Calculated properties

| Formula | Space group | System | Functional | Result |
|---|---|---|---|---|
| rhombohedral Sc2Pd3In2 | R-3m, No. 166 | - | DFT (PBEsol) | wavenumber of the lowest-lying optical phonon at the Brillouin zone centre (negative if imaginary) 65.41 1/cm; phonon-limited basal-plane resistivity at 300 K 36.03 μΩ-cm; e-ph resistivity at 300 K (I ∥ c) 16.24 μΩ-cm; electron-phonon coupling constant λ 0.225; electron MFP at 300 K 11.14 nm |
| Ga3P2As | I-4m2 | -1% biaxial strain in the (001) plane | GFN1-xTB (tight binding) | ΔE vs. the undeformed cell 1.453 meV per atom; mean in-plane stress σ∥ (positive = tensile) -1.032 GPa |